compound; symmetry; system; method; remark; result
CsPbCl2Br; P4/mbm; (101) surface, 9.4 Å film; DFT (PBEsol); -; ionization potential 5.8 eV
pyrochlore lutetium stannate; -; Y-on-Lu substitution (Y_Lu), 1 in every 8 substituted; r2SCAN meta-GGA; -; "calculated width of the largest electronic gap close to EF 3.487 eV; calculated E_gap (HOMO-LUMO) 3.487 eV"
CdCs2AsH(100) slab; P2_1/m; slab thickness = 14.5 Å; DFT (PBEsol); -; calculated minimum direct energy gap 1.418 eV
BiKSTe(11-20) slab; R3m; slab thickness = 4.3 Å; HSE12; -; electron affinity 2.2 eV
RbICl6; R-3m; -; DFT (PBEsol); -; cell volume per atom 30 Å³/atom
InNi6Sb; P-6m2; -; MS1; -; average DOS within approximately ±0.4 eV of the Fermi level 0.908 states/eV per atom
ZnMg6CaO8; P4/mmm; -; DD-RSH-CAM; -; "calculated width of the largest electronic gap close to EF 6.322 eV; calculated E_gap (HOMO-LUMO) 6.322 eV"
Zn3S2Te; Imm2; -; SevenNet-0 (machine-learned potential); -; bulk modulus B0 58 GPa
Ni3TiSi8; R-3m; Pd-on-Ni substitution (Pd_Ni) (site 2 of 2), 1 in every 12 substituted; DFT (PBEsol); -; substitution energy E_sub 0.7 eV
SrCaYAgSe4; P2/m; -; PET-OMAD-S (machine-learned potential); -; formation energy -1.6 eV/atom
Ru3Mn8Nb; P3m1; neutral Ru-on-Mn antisite (Ru_Mn) (site 2 of 4), relative to the pure elements, supercell of 36 atoms; r2SCAN meta-GGA; doubtful: the reference from which the result counts may be unsound; formation energy E_f 0.2 eV
Sn4GeS5Se5; -; two-dimensional crystal; HSEsol; -; "calculated width of the largest electronic gap close to EF 1.358 eV; calculated E_gap (HOMO-LUMO) 1.358 eV"
MnCr2TiO8; Cm; -; r2SCAN meta-GGA; -; "vt (polycrystal) 4.339 km/s; elastic Debye temperature θD 649.6 K"
double perovskite OsLiBa2O6; -; S-on-O substitution (S_O), 16.7% S doping; DFT (PBEsol); -; average DOS within approximately ±0.4 eV of the Fermi level 0.541 states/eV per atom
Ga3In3S2Te4; Cm; -; HSE06+D3; -; average layer-to-layer distance 7.904 angstrom
RhCa3Sr; P-1; -; HSE06 hybrid DFT; doubtful: it includes the strain energy of another functional's geometry; formation energy -0.2 eV/atom